Calculated properties

- SnGaS₃ (P-31m): ensemble Monte Carlo (on r2SCAN's valleys corrected by HSE06) (remark: with the atoms held under strain) mean velocity of electrons over their first 50 nm at 100 kV/cm 2.49 10⁷ cm/s, drift velocity of electrons at 100 kV/cm 0.86 10⁷ cm/s
- zinc tetracyanoborate (P-3m1): r2SCAN+rVV10 density 1.73 g/cm³, energy above competing phases 556 meV/atom, cohesive energy 5.80 eV/atom